Computed values

At the LDA level, LiRu3C (Pm-3m) shows a D(E) averaged from about 0.2 eV below to about 0.2 eV above EF of 1.251 states/eV per atom.
According to vdW-DF-cx, copper thiophosphate (P-43m) (remark: doubtful: the average over energy may be far from the value at the Fermi level itself, and can even change the other way) has a D(E) averaged from about 0.2 eV below to about 0.2 eV above EF of 0.215 states/eV per atom.
At the PET-MAD-S 1.6+D3(BJ) (machine-learned potential) level, Cl8SnSr2 (C2/m) shows a lowest zone-centre optic mode frequency (negative when imaginary) of 37.55 cm⁻¹.
According to rev-vdW-DF2, Pb3C (Cmme) has a D(E) averaged from about 0.2 eV below to about 0.2 eV above EF of 0.453 states/eV per atom.
At the r²SCAN level, Al3CuNiPt3 (I4mm) shows a mean atomic volume of 14.0 A^3/atom.
At the HSE level, Ca2Co3Au (R-3m) (remark: doubtful) shows a ΔHf of -0.23 eV/atom.
At the PBEsol+DMFT level, La2Pd4P3 (I-4m2) shows a largest persistent d-electron local moment in the paramagnet of 0.023 Bohr magnetons, a largest instantaneous d-electron local moment of 0.771 Bohr magnetons and a quasiparticle mass enhancement of 1.012.
According to HSE, AgBaSe3Y (Cmcm) ((001) biaxial strain, ε∥ = +2%, ε⊥ = 0) has a calculated energy band gap of 2.22 eV.